Calculated properties

According to PBEsol on r2SCAN geometries, Ru replacing Ta in hexagonal tantalum diboride [P6/mmm] (remark: not checked against measurements) has a solution energy of Ru relative to bulk Ru and bulk Ta of 2.06 eV.
According to DD-r2SCAN, the C-Sn pair (C_O–Sn_Hf) in baddeleyite-type hafnium dioxide (on the O site with 3 Hf neighbours at a mean 2.08 Å, net spin 0 μB at charge +2 and 1 μB at charge +1, in a metastable form at charge +1) (remark: it has rearranged away from the named sites; one charge is never the lowest (negative U); such barriers missed their lab check, and real ones can be far lower) has a ΔEb for e⁻ capture (Marcus), initial charge state +2 of 0.02 eV.
At the RPBE ΔSCF on r2SCAN+rVV10 geometries level, an O atom (bonded to C and Si) of intact adsorbed SiPh(OMe)3 on bare Mo(110) surface (coverage 0.65 per nm²) (remark: its lab check passed, but had no case like this; the hole is probably overscreened in this small cell; a charge-transfer final state, so the main line may lie higher) shows an O 1s core-level binding energy (CLBE, Fermi-level reference, aligned to one measured peak) of 533.11 eV.
At the r2SCAN level, a Zn atom (bonded to 4 O; 3.27 Å from the defect) at interstitial H (charge +1; as a hydroxyl; nearest metals Zn at 2.2 Å, Zn at 2.3 Å, Zn at 2.5 Å, Zn at 2.7 Å and Zn at 2.7 Å) in amorphous ternary oxide containing indium and zinc in a mole ratio of 1 to 3 (remark: not checked against measurements; a learned potential made the glass; without the cell's charged background, about 0.2 eV higher per unit of positive charge; with the core hole its sign may differ) shows an initial-state Zn 1s core-level binding energy shift relative to the Zn average in the defect-free film of 0.21 eV and an initial-state ΔBE(Zn 1s) vs. the same atom without the defect of 0.03 eV.